Calculated properties

TiPd2 (I4/mmm), Li substituting for Pd, 1 in 18 by r²SCAN => ΔE$_{sub}$ 0.44 eV
ZrTaCSn (P$\bar{3}$m1), (11$\bar{2}$0) surface plane, film 8.2 angstroms in thickness by PBEsol => N(E) within ~0.2 eV of E$_F$ 0.504 states/eV per atom
γ-MnSe, (10$\bar{1}$0) surface plane, film 10.8 angstroms in thickness by SCAN+rVV10 (remark: not the ground state) => ionisation energy 4.85 eV
PuOCl (P4/nmm) by MS1 => total magnetic moment per atom 1.67 Bohr magnetons per atom
Li-Ca-Sn compound LiCaSn (P$\bar{6}$m2) by HSE06 (remark: doubtful: it includes the strain energy of another functional's geometry) => E$_{form}$ -0.60 eV atom⁻¹
Ta4CuTe4Se4 (F-43m), neutral Se vacancy, 52-atom cell by r²SCAN => average outward displacement of the defect's nearest neighbors -0.132 Å, largest displacement of a host atom 0.136 Å
tantalum silicide (Ta$_2$Si) (I4/mcm) by r2SCAN-L => N(E) within ~0.4 eV of E$_F$ 0.576 states/eV per atom
lanthanum titanium antimonide (La$_3$TiSb$_5$) (P6$_3$/mcm), antimony-site gallium (8-fold site), sublattice concentration 1/20 by HSE06 => N(E) within ~0.4 eV of E$_F$ 0.298 states/eV per atom
niobium titanium vanadium oxide (Nb$_2$TiVO$_8$) (Cmmm), (100) surface plane, film 9.9 angstroms in thickness by HSE06 (remark: doubtful: it includes the strain energy of another functional's geometry) => E$_{surf}$ 1.15 J m⁻²
Sc-Ir-Ga compound ScIrGa$_2$ (P2$_1$/m), scandium-site titanium, sublattice concentration 1/8 by HSE06 => N(E) within ~0.4 eV of E$_F$ 0.442 states/eV per atom
In4AlP4Sb (Imm2) by LDA (remark: doubtful: it includes the strain energy of another functional's geometry) => E$_{form}$ -0.23 eV atom⁻¹
Zr-Ru-In compound ZrRuIn, (010)-oriented film, ~12 Å thick ({001} of the parent tetragonal lattice), outermost In replaced by Zn by PBEsol => work function 3.12 eV
BaAg2Al2 (I4/mmm), (100) surface, 4.4 Å film by PBEsol => N(E) within ~0.2 eV of E$_F$ 0.760 states/eV per atom
Cs2YbBr3Cl (Immm) by PBEsol => Voigt–Reuss–Hill shear modulus 8.30 GPa, E$_{Hill}$ 21.72 GPa, largest normal-mode wavenumber at the simulation cell's Brillouin-zone center 241.2 1/cm, energy relative to the composition-weighted average of Cs$_2$YbCl$_4$ and Cs$_2$YbBr$_4$ in their I4/mmm forms -10.88 meV/atom, Poisson's ratio ν$_H$ in the Hill approximation 0.308, longitudinal wave velocity of the polycrystalline aggregate 2.570 km/s
β-RbCrCl$_3$ (C2/m), (100) surface plane, film 18.0 angstroms in thickness by r2SCAN+rVV10 (remark: not the ground state) => total magnetic moment per atom 0.80 Bohr magnetons per atom
Sc-Ga-Sn compound Sc$_2$GaSn$_3$, (001)-oriented film, slab thickness of about 8 Å, indexed in the ordered cell, Sn atoms nearest the surface replaced with Al by PBEsol (remark: doubtful) => N(E) within ~0.2 eV of E$_F$ 1.125 states/eV per atom